Calculated properties

crystal & case & functional & remark & result \\
\hline
β-Si3N4(0001) surface with 6.0 NH2 and 6.0 NH groups per nm² & N atom (in F4H2NW; bonded to 2 H and W) of the adsorbed product of the step N-WF5* + NH3 → N-WF4(NH2)* + HF (earlier: WF6 binds at N-H and loses F as HF), adsorption density 0.67 nm⁻² & PBEsol ΔSCF on r2SCAN+rVV10 geometries & its lab check passed, but had no case like this; the product may have lower forms & N 1s core-level binding energy (CLBE, from the surface's pre-adsorption vacuum level, aligned to one measured peak) 402.10 eV; N 1s core-level shift with respect to the substrate line 1.55 eV \\
α-cristobalite SiO2(101) with 4.9 single silanols per nm² & N atom (in a molecule with no bond to the surface; bonded to 2 C and Si; accepting an H bond from O) of intact adsorbed SiMe2(NMe2)2, coverage 0.61 per nm² & r2SCAN ΔSCF on r2SCAN+rVV10 geometries & its lab check passed, but had no case like this & N 1s core-level binding energy (CLBE, from the surface's pre-adsorption vacuum level, aligned to one measured peak) 404.42 eV \\